First-principles data

Formula  Case  Theory  Remark  E_ads (negative for stable adsorption) [eV]
NH3 adsorbed on TiN(111), with a full layer of NH in the places of the next N  coverage 1.08 per nm², intact  vdW-DF2  not checked against measurements; an idealized termination  -0.20